Computed values

* hexagonal TaSb (P6/mmm, no. 191): PET-OMAD, quasi-harmonic to first order (on a structure that the potential relaxed and DFT didn't) direction-averaged linear CTE at 300 K (MLIP) 7.8 10⁻⁶/K, linear thermal expansivity α averaged over 300–1000 K with a machine-learned force field 8.1 10⁻⁶/K, MLIP-predicted mode-averaged Gruneisen parameter at T = 300 K 1.77, αa(300 K) from a machine-learned interatomic potential 4.9 10⁻⁶/K, linear thermal expansivity parallel to b at T = 300 K (machine-learned force field) 4.9 10⁻⁶/K, linear thermal expansion coefficient αc at 300 K calculated with a machine learning interatomic potential 13.8 10⁻⁶/K
* tetragonal Li2SO4 (lithium sulphate) (I4/m, no. 87): r2SCAN+rVV10 total magnetic moment per atom 0.00 Bohr magnetons per atom
* trigonal Cd5Zr2S4Cl10 (P-3m1, no. 164): a calculation of effective masses (r2SCAN on HSE06+D3's structure, without spin-orbit coupling) energy separation between the highest and second-highest valence bands at the VBM k-point 0.56 eV, smallest vertical gap to the next band up among states near the conduction band edge 0.03 eV, closest approach in energy of the top valence band to the next lower band around the VBM 0.09 eV, splitting between the spin-up and spin-down conduction band minima 0.00 eV, splitting between the spin-up and spin-down valence band maxima 0.00 eV
* cubic Nb6AlTe (Pm-3, no. 200): phonons alone in r2SCAN, at 300 K electron MFP at 300 K from r²SCAN 1.1 nm
* rhombohedral Pb6Sn(CO3)7 (R3, no. 146): r²SCAN cell volume per atom 13.2 Å³/atom
* Lu2CCl2 (R-3m): r²SCAN high-frequency dielectric constant 6.50
* triclinic HgScCl4 (P-1, no. 2): r2SCAN+rVV10 density ρ 4.26 g/cc, E_hull (compound itself excluded from the hull) 16 meV atom⁻¹, cohesive energy 3.60 eV atom⁻¹
* tetragonal NaCaP (P4/nmm, no. 129): r²SCAN total magnetic moment per atom 0.00 Bohr magnetons per atom